* Zn4GaSn in F-43m: r2SCAN calculated E_gap 0.00 eV
* BaMnBiF in P4/nmm: r2SCAN+rVV10 shear modulus 25.4 GPa, Young's modulus (Y) 64.2 GPa, Poisson ratio (ν) 0.26, ρ 6.96 g/cm3, bulk modulus B 44.2 GPa, universal elastic anisotropy index 0.98
* MnPaF6 in R-3: r2SCAN+U shifted to the HSE06 gap direct optical absorption onset E_onset at 1 μm⁻¹ 5.71 eV, calculated energy difference ΔE (absorption onset minus band gap) 2.15 eV, direct optical absorption onset E_onset at 10 μm⁻¹ 5.83 eV, linear absorption coefficient (direct transitions, 589 nm) 0.00 per μm, η_max of an ideal 0.5 μm thick solar cell (direct transitions only) 0.0 %
* Ca8PdSn2 in C2/m: r2SCAN elastic modulus c44 25.4 GPa, elastic modulus c55 12.5 GPa, elastic modulus c66 29.1 GPa, elastic modulus c15 -6.7 GPa, elastic modulus c25 3.5 GPa, elastic modulus c35 -3.9 GPa
* Sc3RhAl2 in P4/mmm: r2SCAN optical dielectric constant (real part, 633 nm) 1.1, Im(ε) at 633 nm 27
* Y6BiP3S2 in C2/m: r2SCAN volume per atom 23.8 A^3/atom
* C6H5BrN2O in P21/c: HSE06 calculated E_gap 4.33 eV
* Sc3PdCu2 in P-3m1: r2SCAN average net Bader charge per Sc atom 1.53 e, average net Bader charge per Pd atom -1.88 e, average net Bader charge per Cu atom -1.36 e
* Y3SbP2 in P-3m1: r2SCAN worst-axis ρ0λ 67.4 ×10⁻¹⁶ Ω m²
* Ba3AgBiO6 in R-3c: r2SCAN heat of formation -2.05 eV per atom
* MgCu2Zn6 in Immm: r2SCAN EFG tensor eigenvalue Vzz for Mg 0.59 ×10²¹ V/m², Mg quadrupolar asymmetry parameter ηQ 0.17, Mg quadrupolar coupling constant CQ (absolute value) 2.85 MHz, Mg NQR frequency ν_NQR (highest line) 0.850 MHz, EFG tensor eigenvalue Vzz for Cu -0.47 ×10²¹ V/m², Cu quadrupolar asymmetry parameter ηQ 0.32
* Y12Ni6Pb in Im-3: r2SCAN electron occupation of the 4d subshell per yttrium atom 2.1, DOS-weighted average of E − EF over occupied Y 4d states -1.57 eV, electron occupation of the 3d subshell per nickel atom 8.9, DOS-weighted average of E − EF over occupied Ni 3d states -2.04 eV, electron occupation of the 6s subshell per lead atom 1.5, DOS-weighted average of E − EF over occupied Pb 6s states -8.83 eV
* PrCd in Pm-3m: r2SCAN wavelength of the reflectance dip 460 nm, minimum reflectance of the dip 48 %
* Y3Mg2Ir2PtZn in Amm2: r2SCAN EFG tensor eigenvalue Vzz for Mg -0.75 ×10²¹ V/m², Mg quadrupolar asymmetry parameter ηQ 0.32, Mg quadrupolar coupling constant CQ (absolute value) 3.61 MHz, Mg NQR frequency ν_NQR (highest line) 1.06 MHz, EFG tensor eigenvalue Vzz for Zn -1.97 ×10²¹ V/m², Zn quadrupolar asymmetry parameter ηQ 0.11
* BaB2C2 in I4/mcm: HSE06 calculated E_gap 0.41 eV
* CaLa2Zn2 in P4/mbm: r2SCAN nearest-neighbour spacing d(Zn–Zn) 3.19 Å, nearest-neighbour La–Zn distance 3.21 Å, nearest-neighbour Ca–Zn distance 3.43 Å
* Ta5Pd in Cmmm: r2SCAN volume per atom 17.4 A^3/atom
* Mn4O3F5 in Imm2: r2SCAN+U bulk modulus K 125 GPa
* La6Sn2C in Fm-3m: r2SCAN number of electrons outside the atoms per formula unit 0.03
* FeCu5 in Amm2: r2SCAN density of states at the Fermi energy 0.49 per eV per atom
* Rb2HfF6 in P42/mnm: r2SCAN shifted to the HSE06 gap refractive index extrapolated to infinite wavelength 1.39, electronic contribution to the dielectric constant 1.93, refractive index n (λ = 589 nm) 1.39, long-wavelength refractive-index anisotropy 0.011, double refraction for 589 nm light 0.011, Abbe number Vd 92
* TlAg6O8(NO3) in Fmm2: r2SCAN volume-normalised absorption cross-section of a small spherical particle in water over 400–700 nm 17 μm²/μm³, volume-normalised absorption cross-section of a small spherical particle in water over 700–1350 nm 12 μm²/μm³
* SrPdZrTe3 in P21/m: r2SCAN+rVV10 EFG tensor eigenvalue Vzz for Sr 2.51 ×10²¹ V/m², Sr quadrupolar asymmetry parameter ηQ 0.08, Sr quadrupolar coupling constant CQ (absolute value) 18.5 MHz, Sr NQR frequency ν_NQR (highest line) 3.08 MHz, EFG tensor eigenvalue Vzz for Pd 1.90 ×10²¹ V/m², Pd quadrupolar asymmetry parameter ηQ 0.18
* Sr4PdIn3 in Pmm2: r2SCAN elastic modulus c44 10.6 GPa, elastic modulus c55 15.3 GPa, elastic modulus c66 24.1 GPa